Simulation summary

formula; symmetry; system; functional; result; measured
Sr2PbTi4SnO12; Pmm2; -; r2SCAN; cell volume per atom 13.2 Å^3/atom; -
K3AgAl4O8 (potassium silver aluminum oxide); P2_1; -; Boltzmann equation in r2SCAN+rVV10; "relative coherence contribution to the lattice thermal conductivity at room temperature (dispersion-corrected r2SCAN) 60 %; max-to-min anisotropy ratio of the phonon thermal conductivity at room temperature from r²SCAN BTE calculations 1.27; 300 K lattice thermal conductivity (LTC) in the lowest-κ direction from r2SCAN Boltzmann transport calculations 1.21 W m-1 K-1; mean relative phonon linewidth at room temperature (dispersion-corrected r2SCAN) 6.9 %; κl,avg (300 K, phonon BTE, r2SCAN) 1.42 W m-1 K-1"; -
MgZr(BO3)2; R-3; -; r2SCAN; "ρ 3.91 g/cm³; formation energy ΔEcp relative to the most competing phases 16 meV atom⁻¹; atomisation energy per atom 6.72 eV per atom"; -
Co-Ni-Be compound CoNi3Be5; Cmmm; -; r2SCAN; cell volume per atom 8.5 Å^3/atom; -
Rb4NaSn8TeBr3Cl16; P1; -; HSEsol; calculated band gap 3.17 eV; -
1T-IrTe2; -; -; rev-vdW-DF2; "ρ 10.08 g/cm³; formation energy ΔEcp relative to the most competing phases 25 meV atom⁻¹; D(EF) 0.61 per eV per atom"; density 10.3 g/cm³ (X-ray density)
ZnZr4N6 (zinc zirconium nitride); C2/m; gap: HSE06, wavelength: 248, period: 100, width: 30, height: 150; Meep, on PBEsol with the gap of HSE06; "wire-grid PER at 248 nm 45.5 dB; WGP transmission T (λ = 248 nm) 37 %"; -
D8m V5Si3; -; spin-orbit: if heavy; r2SCAN; "ωln 27.5 meV; r2SCAN London penetration depth λL in the clean limit, including any SOC correction 73 nm; ξ0 (clean limit, r2SCAN + any SOC correction) 1075 nm; λ⟨ω²⟩ (r2SCAN, with any SOC correction) 348 meV²"; -
GaAl3S6 (gallium aluminum sulfide); Pc; -; r2SCAN; E_f -1.14 eV per atom; -
Sn3TeS5; I2_12_12_1; -; HSE06; calculated band gap 1.82 eV; -
BaAl2Sb2O7; R32; -; r2SCAN+rVV10; E_f -2.58 eV per atom; -
CuAl3Sb2Te2; P-4m2; -; r2SCAN; "ρ 4.70 g/cm³; formation energy ΔEcp relative to the most competing phases 19 meV atom⁻¹; atomisation energy per atom 3.38 eV per atom"; -